Simulation summary

Cu on Zr's site in ZrSiO4 [I41/amd] was studied in HSE06, where its d_NN(Cu–O) at q = -3 equals 2.21 Å and its off-center distance of the Cu dopant, charge state -3 equals 0.01 Å. Within DD-RSH-CAM, Cu(Zr) in ordered Hf0.5Zr0.5O2 [Cmmm] is found to have a d_NN(Cu–O) at q = -2 of 2.07 Å, an off-center distance of the Cu dopant, charge state -2 of 0.01 Å, a d_NN(Cu–O) at q = -3 of 2.16 Å and an off-center distance of the Cu dopant, charge state -3 of 0.27 Å.